First-principles data

Task: estimate the rVV10 result for RhZrHf2 [P4/mmm] (under uniaxial strain of -1.6% in the [110] direction).
Answer: density of states within about 0.2 eV of the Fermi energy 0.976 states/eV per atom, average band velocity magnitude at E_F 3.315 10⁵ m/s, energy difference ΔE with respect to the unstrained lattice 2.094 meV/atom and uniaxial stress (+ tensile, − compressive) -2.000 GPa

Q: What does r2SCAN meta-GGA give for GaIn4Sb3As2 [R3m]?
A: The density of states within about 0.2 eV of the Fermi energy is 0.029 states/eV per atom.

Task: estimate the DFT (PBEsol) result for InRh2Mg [Fm-3m].
Answer: density of states within about 0.2 eV of the Fermi energy 0.336 states/eV per atom, average band velocity magnitude at E_F 6.881 10⁵ m/s, modulus of rigidity (Hill average) 78.16 GPa, isotropic Young's modulus in the Voigt–Reuss–Hill (VRH) scheme 201.1 GPa, elastic stiffness c11 231.2 GPa and elastic stiffness c12 120.0 GPa

Q: What does DFT (PBEsol) give for TaRhCoZn [I-4m2] (at 10 GPa)?
A: The density of states within about 0.2 eV of the Fermi energy is 0.356 states/eV per atom and the average band velocity magnitude at E_F is 5.376 10⁵ m/s.